Simulation summary

A Se-for-O substitution in antiferroelectric lead zirconium oxide (on the 4f site coordinated by 2 Zr at 2.05 Å on average) was studied in DFT-r2SCAN, where its Bader charge on Se for defect charge state q = +6 equals 1.37 e, its Bader charge on Se for defect charge state q = 0 equals -1.09 e, its Bader charge on Se for defect charge state q = -2 equals -1.07 e and its Bader charge on Se for defect charge state q = -4 equals -1.07 e.

Within r2SCAN+rVV10, a neutral Se atom on As's site in adsorbate-free AlAs(110) (A = 1.36 nm² per surface cell) is found to have a QTAIM charge of the Se atom in the top atomic layer of -1.56 e, a q_Bader(Se), second atomic layer of -1.63 e, a Bader atomic charge of Se in layer 3 of -1.61 e, a Bader charge of Se in layer 4 of -1.60 e and a Bader charge of the Se atom in the sixth atomic layer of -1.60 e.